Simulation summary

DFT (r2SCAN) run on Hf4TiRh3 (space group #47) finished: minimum Hf–Rh interatomic distance = 2.79 Å, minimum Hf–Ti interatomic distance = 2.84 Å
DFT (r2SCAN) run on Nd2(HPO3)3·H2O (space group #14) finished: minimum H–O interatomic distance = 0.98 Å, minimum H–P interatomic distance = 1.39 Å, minimum P–O interatomic distance = 1.50 Å, minimum Nd–O interatomic distance = 2.33 Å
DFT (r2SCAN) run on Mg8Ir2Cu (space group #12) finished: minimum Mg–Ir interatomic distance = 2.66 Å, minimum Mg–Cu interatomic distance = 2.71 Å
DFT (r2SCAN) run on Ti2Cu3Al3 (space group Pmmm) finished: minimum Ti–Cu interatomic distance = 2.68 Å, minimum Cu–Al interatomic distance = 2.69 Å, minimum Ti–Al interatomic distance = 2.69 Å
r2SCAN+U run on Y2MnPdO6 (space group #14) finished: minimum Mn–O interatomic distance = 1.92 Å, minimum Pd–O interatomic distance = 2.16 Å, minimum Y–O interatomic distance = 2.23 Å
r2SCAN+rVV10 run on Lu2PbAt2 (space group #164) finished: minimum Lu–Pb interatomic distance = 2.99 Å, minimum Lu–At interatomic distance = 3.22 Å
DFT (r2SCAN) run on Nb5Cr (space group #65) finished: closest Nb–Nb contact distance = 2.78 Å, minimum Nb–Cr interatomic distance = 2.79 Å
r2SCAN+rVV10 run on C32H26CoF6N2O6 (space group #2) finished: minimum H–C interatomic distance = 1.08 Å, minimum C–O interatomic distance = 1.26 Å, minimum C–F interatomic distance = 1.34 Å, minimum N–C interatomic distance = 1.34 Å, closest C–C contact distance = 1.38 Å, minimum Co–O interatomic distance = 2.00 Å